DFT results

compound; system; theory; remark; ground-state Bader charge of Al [e]; Q_Bader of Al (final state, incl. core-hole charge) [e]
amorphous Al2O3 with 7.2 F per nm²; "surface Al atom (bonded to 4 O and F, and to O of the adsorbate; 1.8 Å below the adsorbate-free surface's top heavy atom) beside intact adsorbed H2O2, coverage 0.90 per nm²"; r2SCAN on r2SCAN+rVV10 geometries; "one small patch, and a learned potential made the glass; the surface is metastable, as it has a lower form; a bond of the surface opens"; 2.53; 2.99